First-principles data

Within transition-state theory on rev-vdW-DF2//r2SCAN+rVV10, tricarbonyl(trimethylenemethane)ruthenium adsorbed on a full inhibitor layer of butyltrihydroxysilane (bound by Si(nBu)(OH)3 + H* → SiC4H11O2* + H2O; 2.8 per nm²) on non-crystalline SiO$_2$ with 4.1 surface OH groups per square nanometer (surface cell area 1.45 nm²) (remark: not checked against measurements; one patch of a glass that a learned potential made; the slab has a lower form; with estimated vibrations) is found to have a k$_B$ T² d ln k$_{des}$/dT for molecular desorption at 250 °C of 0.47 eV, a log10 of the rate coefficient for molecular desorption in s⁻¹ at 150 °C of 11.9 and a log10 of the rate coefficient for molecular desorption in s⁻¹ at 250 °C of 13.0.